* amorphous Al2O3 with 7.2 OH per nm², reaction O-H* + InMe3 → O-InMe2* + CH4 (InMe3 = trimethylindium) at a full inhibitor layer of aniline (bound by aniline + OH* → C6H6N* + H2O; 4.5 per nm²), 1.11 nm² cell, gas at 10 Pa: transition-state theory on HSE06-D3(BJ)//r²SCAN+rVV10 (remark: not checked against measurements; one patch of a glass that a learned potential made; the slab has a lower form; with estimated vibrations) Arrhenius activation energy for reaction from the adsorbed state (250 °C) 1.49 eV, log k (base 10, k in s⁻¹) for the surface reaction from the adsorbed state at 250 °C -5.3, log10 of the rate constant of the reverse reaction in s⁻¹ at 250 °C 3.2, log10 of the reaction probability per impingement at T = 250 °C -17.6
* wurtzite CoO(0001) with 5.7 bridging OH per nm² (a model of cobalt's native oxide), reaction O-H* + Mo(NtBu)2(NMe2)2 → O-Mo(NtBu)2(NMe2)* + HNMe2 (Mo(NtBu)2(NMe2)2 = bis(tert-butylimido)bis(dimethylamido)molybdenum), 1.40 nm² cell, gas at 10 Pa: transition-state theory on HSE06-D3(BJ)//r²SCAN+rVV10 (remark: r2SCAN+rVV10 missed its lab check on sticking probabilities) Arrhenius activation energy for reaction from the adsorbed state (250 °C) 0.03 eV, log k (base 10, k in s⁻¹) for the surface reaction from the adsorbed state at 250 °C 12.6, log10 of the rate constant of the reverse reaction in s⁻¹ at 250 °C 6.1, log10 of the reaction probability per impingement at T = 250 °C 0.0
* amorphous Ta2O5 surface bearing 4.7 OH groups per nm², reaction MoCl5 → MoCl4* + Cl* at a full inhibitor layer of acetylacetone (enol) (bound by Hacac + OH* → C5H7O2* + H2O; 3.1 per nm²), less one molecule per cell,, 1.27 nm² periodic slab, gas held at 10 Pa: transition-state theory on HSE06-D3(BJ)//r²SCAN+rVV10 (remark: not checked against measurements; a product has no bond to the surface, and might desorb; from a constrained structure, not a true saddle; one patch of a glass that a learned potential made; other bonds change too; the product can fall back, so it assumes a further step that takes 1 s; the reference layer relaxed to a lower form; the slab has a lower form; with estimated vibrations) log10 of the net turnover frequency in s⁻¹ at 550 °C, neglecting competing reactions 0.5
* bare W-terminated WC(0001), reaction Ru(dmbd)(CO)3 → Ru(dmbd)(CO)2* + CO* (Ru(dmbd)(CO)3 = tricarbonyl(2,3-dimethylbutadiene)ruthenium), 0.88 nm² periodic slab, gas held at 10 Pa: transition-state theory on rev-vdW-DF2//r²SCAN+rVV10 (remark: this method missed its lab check on sticking probabilities; a lower path may exist; other bonds change too) log k (base 10, k in s⁻¹) for the surface reaction from the adsorbed state at 250 °C 6.4
* bare TiN(100), reaction [C2H5O]* + MoF6 → F* + [C2H5O]MoF5 at a full inhibitor layer of ethanol (bound by EtOH → C2H5O* + ½ H2; 6.7 per nm²), 1.78 nm² cell: rev-vdW-DF2//r²SCAN+rVV10 (remark: not checked against measurements; from a constrained structure, not a true saddle; the top may be a constrained point on the way into the layer) transition-state energy relative to the separated reactants 0.19 eV
* disordered RuO2 layer on Ru(0001), with 3.8 OH per nm² (a model of ruthenium's native oxide), tetrakis(dimethylamido)hafnium adsorbed on a full inhibitor layer of pyridine (bound by pyridine → pyridine*; 1.9 per nm²), less one molecule per cell,, 1.57 nm² cell, gas at 10 Pa: transition-state theory on rev-vdW-DF2//r²SCAN+rVV10 (remark: not checked against measurements; its electronic state is in doubt; one patch of a glass that a learned potential made; with estimated vibrations) log10 of the equilibrium fractional coverage by the intact molecule at 250 °C, ignoring reactions -2.9
* clean Ru(0001), bis(ethylcyclopentadienyl)ruthenium adsorbed on a full inhibitor layer of (dimethylamino)dimethyl(octyl)silane (bound by SiMe2(nOct)(NMe2) → SiC12H28N* + ½ H2; 1.9 per nm²), less one molecule per cell,, 1.57 nm² supercell: r²SCAN+rVV10 (remark: not checked against measurements; the reference layer relaxed to a lower form) adsorption energy for molecular (undissociated) adsorption, negative if favourable -1.25 eV
* W(110)-(2×1)-O (0.5 ML, threefold hollow sites), reaction HfCp(NMe2)3 → C11H22HfN3* + H* (by C-H scission, on the surface's metal atoms; HfCp(NMe2)3 = (cyclopentadienyl)tris(dimethylamido)hafnium), 1.13 nm² periodic slab, gas held at 10 Pa: transition-state theory on optB88-vdW//r²SCAN+rVV10 (remark: r2SCAN+rVV10 missed its lab check on sticking probabilities; assumes that the H is carried off; crowded by its periodic images) log10 of the net turnover frequency in s⁻¹ at 150 °C, neglecting competing reactions -0.4, log10 of the net turnover frequency in s⁻¹ at 250 °C, neglecting competing reactions -1.9
* clean Cu(111), reaction HfCp(NMe2)3 → C11H22HfN3* + H* (by C-H scission; HfCp(NMe2)3 = (cyclopentadienyl)tris(dimethylamido)hafnium) at a full inhibitor layer of butyltrihydroxysilane (bound by Si(nBu)(OH)3 → SiC4H11O3* + ½ H2; 5.4 per nm²), less one molecule per cell,, 1.48 nm² periodic slab, gas held at 10 Pa: transition-state theory on rev-vdW-DF2//r²SCAN+rVV10 (remark: not checked against measurements; a surface atom is drawn up, over an unknown barrier; from a constrained structure, not a true saddle; the inhibitors move aside, over an unknown barrier; the reference layer relaxed to a lower form; with estimated vibrations) log k (base 10, k in s⁻¹) for the surface reaction from the adsorbed state at 250 °C -21.4
* α-cristobalite SiO2(101) surface with 4.9 Si-H groups per nm², reaction Si-H* + RuO4 → Si-(RuO4·H)*, 1.63 nm² periodic slab, gas held at 10 Pa: transition-state theory on ωB97M-V//r²SCAN+rVV10 (remark: r2SCAN+rVV10 missed its lab check on sticking probabilities; a lower, reacted state exists) log10 of the net turnover frequency in s⁻¹ at 150 °C, neglecting competing reactions -2.3, log10 of the net turnover frequency in s⁻¹ at 250 °C, neglecting competing reactions -1.7, log10 of the net turnover frequency in s⁻¹ at 350 °C, neglecting competing reactions -1.2, log10 of the net turnover frequency in s⁻¹ at 450 °C, neglecting competing reactions -0.9
* NH2/H-terminated Si(100)-(2×1) (one of each per dimer, all NH2 on the same side of the dimer row), reaction [C4H9S]* + Hf(NMe2)4 → NMe2* + [C4H9S]Hf(NMe2)3 (Hf(NMe2)4 = tetrakis(dimethylamido)hafnium) at a full inhibitor layer of butanethiol (bound by BuSH + NH2* → C4H9S* + NH3; 3.4 per nm²), less one molecule per cell,, 1.18 nm² periodic slab, gas held at 10 Pa: transition-state theory on r²SCAN+rVV10 (remark: not checked against measurements; from a constrained structure, not a true saddle; the separated products may be too high; with estimated vibrations) log10 of the net turnover frequency in s⁻¹ at 150 °C, neglecting competing reactions -8.5, log10 of the net turnover frequency in s⁻¹ at 250 °C, neglecting competing reactions -8.2, log10 of the net turnover frequency in s⁻¹ at 350 °C, neglecting competing reactions -7.9
* amorphous HfO2 surface bearing 6.7 OH groups per nm², reaction [C8H17S]* + HfCp(NMe2)3 → NMe2* + [C8H17S]Hf(C5H5)(NMe2)2 (HfCp(NMe2)3 = (cyclopentadienyl)tris(dimethylamido)hafnium) at a full inhibitor layer of 1-octanethiol (bound by OctSH + OH* → C8H17S* + H2O; 4.2 per nm²), less one molecule per cell,, 1.19 nm² periodic slab, gas held at 10 Pa: transition-state theory on ωB97M-V//r²SCAN+rVV10 (remark: not checked against measurements; from a constrained structure, not a true saddle; one patch of a glass that a learned potential made; the separated products may be too high; with estimated vibrations) log10 of the net turnover frequency in s⁻¹ at 150 °C, neglecting competing reactions -7.9, log10 of the net turnover frequency in s⁻¹ at 250 °C, neglecting competing reactions -7.8, log10 of the net turnover frequency in s⁻¹ at 350 °C, neglecting competing reactions -7.7
* amorphous MoO3 with 4.1 OH per nm² (a model of molybdenum's native oxide), carrying the product of O-H* + MoO2Br2 → O-MoO2Br* + HBr, reaction MoO2Br* + H2 → (MoO2Br·H2)* (with its H-H bond parted), 1.46 nm² cell: r²SCAN+rVV10 (remark: not checked against measurements; one patch of a glass that a learned potential made; the path was followed in a higher electronic state; the precursor's own reaction is doubtful) adsorbed-product state energy with respect to the isolated reactants -0.99 eV
* amorphous WO3 slab with a surface OH density of 4.1 per nm², modeling the native oxide on tungsten, H2 adsorbed on a full inhibitor layer of acetic acid (bound by AcOH + OH* → C2H3O2* + H2O; 3.4 per nm²), 1.46 nm² periodic slab, gas held at 10 Pa: transition-state theory on optB88-vdW//r²SCAN+rVV10 (remark: r2SCAN+rVV10 missed its lab check on layers' densities and losses; one patch of a glass that a learned potential made; the reference surface relaxed to a lower form) log10 of the equilibrium fractional coverage by the intact molecule at 250 °C, ignoring reactions -6.9
* bare TiC(100), bis(ethylcyclopentadienyl)ruthenium adsorbed on a full inhibitor layer of butanethiol (bound by BuSH → C4H9S* + H*; 2.5 per nm²), 1.21 nm² cell: transition-state theory on optB88-vdW//r²SCAN+rVV10 (remark: not checked against measurements; with estimated vibrations) k_B T² d ln k_des/dT for molecular desorption at 250 °C 1.18 eV, log10 of the first-order rate constant for molecular desorption in s⁻¹ at 150 °C 4.2, log10 of the first-order rate constant for molecular desorption in s⁻¹ at 250 °C 6.9, log10 of the first-order rate constant for molecular desorption in s⁻¹ at 350 °C 8.7
* bare Pt(111), reaction Hf(NMe2)4 → Hf(NMe2)3* + NMe2* (Hf(NMe2)4 = tetrakis(dimethylamido)hafnium) at a full inhibitor layer of pyridine (bound by pyridine → C5H4N* + ½ H2; 4.2 per nm²), 1.67 nm² cell, gas at 10 Pa: transition-state theory on r²SCAN+rVV10 (remark: not checked against measurements; from a constrained structure, not a true saddle; with estimated vibrations) log10 of the pre-exponential factor for the reaction from the adsorbed state in s⁻¹ at 250 °C 7.9, log k (base 10, k in s⁻¹) for the surface reaction from the adsorbed state at 250 °C -23.1